At the DFT (PBEsol) level, random substitution of silicon by chlorine in TiSi2 in Fddd (c = 6.2/100 per lattice site, or 9% relative to Si sites only) shows a shortest Cl–Cl distance of 2.71 angstrom, a shortest Cl–Ti distance of 2.34 angstrom, a shortest Cl–Si distance of 2.57 angstrom, a shortest Ti–Ti distance of 3.04 angstrom, a shortest Ti–Si distance of 2.44 angstrom and a shortest Si–Si distance of 2.33 angstrom.